According to r²SCAN+D3(BJ), a neutral S interstitial in Pt3S2Se2Te2 (space group Cm) (36-atom cell) has a N(E) within ~0.4 eV of E<sub>F</sub> of 0.229 states/eV per atom.
According to HSE, Ca<sub>9</sub>Mg<sub>9</sub>Pd<sub>16</sub>Au<sub>2</sub>Si<sub>18</sub> (space group Cm, monoclinic) (dopants on nearby sites) has a N(E) within ~0.4 eV of E<sub>F</sub> of 0.343 states/eV per atom.
According to OFR2, a neutral Zn vacancy in Ir2Zn2Ga (space group P4/mbm) (30-atom cell) has a N(E) within ~0.4 eV of E<sub>F</sub> of 0.201 states/eV per atom.
At the r²SCAN level, a neutral hydrogen interstitial defect (H<sub>i</sub>) in CdZn<sub>2</sub>SSe<sub>2</sub> (space group I-4m2, tetragonal) (pure-element reservoirs, 30-atom supercell) shows a defect formation energy of 2.1 eV.
At the HSE level, the (010) surface of Zr<sub>2</sub>TiN (space group Immm, orthorhombic) (thickness t = 8.1 Å) shows a theoretical band gap E<sub>g</sub> of 0.0 eV.
At the TM level, a sheet of CrSeI (space group P21/m) (1 layer) shows an electron affinity (EA) of 4.3 eV.
At the r²SCAN+rVV10 level, a neutral sulfur monovacancy (V<sub>S</sub>) (site 5 of 6) in Hf<sub>3</sub>ZrS<sub>6</sub>Se<sub>2</sub> (space group P3m1, trigonal) (simulation box of 36 atoms) (remark: doubtful) shows a net spin magnetisation per cell of 0.240 μB and a largest atomic spin magnetic moment of 0.021 μB.
According to r²SCAN+D3(BJ), Br substituting for Te (site 2 of 2) in TaTe2H (space group R3m) (1 in 32) (remark: doubtful) has a substitution energy of 0.5 eV.
At the r²SCAN level, phosphorus replacing copper (P<sub>Cu</sub>) in Cu<sub>3</sub>AsS<sub>4</sub> (space group P-43m, cubic) (substitution level 1/12) shows a substitution energy of 1.3 eV.
At the r²SCAN level, neutral magnesium on the hafnium site (Mg<sub>Hf</sub>) in MgY<sub>2</sub>HfO<sub>6</sub> (space group R3, rhombohedral) (simulation box of 40 atoms) shows an average outward relaxation of the first-neighbor shell around the defect of -0.002 angstrom and a largest displacement of a host atom of 0.149 angstrom.
According to r²SCAN, Cu<sub>2</sub>ZrTeS<sub>2</sub> (space group C2/m, monoclinic) (remark: doubtful: the gap is so narrow that the bands may be inverted) has an electron effective mass of 0.39 mₑ.
According to r²SCANh, a neutral Ge-on-Sn antisite in SnGe9Si2 (space group P-4m2) (48-atom cell) has a theoretical largest energy gap near the Fermi level of 0.783 eV and a theoretical energy gap between occupied and unoccupied states of 0.783 eV.